## IrCo2Ga (F-43m), Mn substituting for Co (next to 4 Co and 4 Ir), 12.5% Mn
DFT (PBEsol) results
density of states within about 0.4 eV of the Fermi level: 0.945 states/eV per atom
spin polarisation near the Fermi level: -45.82 %
net spin moment of the cell: 14.63 μB
largest spin moment on one atom: 3.121 μB

## Ba2NiO4 (I4/mmm, no. 139)
DFT (PBEsol) results
density of states within about 0.4 eV of the Fermi level: 0.989 states/eV per atom